formula & symmetry & system & theory & result \\
\hline
wurtzite gallium nitride & P6$_3$mc & complex formed by indium substituting for gallium and a hydrogen interstitial defect, charge +1, Cs symmetry, atom: the defect's H, with 1 N as neighbours & r2SCAN meta-GGA & d(H···N) to the closest acceptor that N–H points towards 2.23 Å; R(N···N) to the nearest acceptor faced by the N–H group 2.96 Å; θ(N-H...N) to the closest acceptor in front of the N-H bond 126 degrees \\
beta-silicon nitride & P6$_3$/m & complex formed by a hydrogen interstitial defect and an oxygen interstitial defect, q = +1, point group C1 & HSE06 at r²SCAN's lattice & H···N distance from the defect H atom to the nearest acceptor it points toward 2.023 Å; length of the defect's O-H bond 0.976 Å \\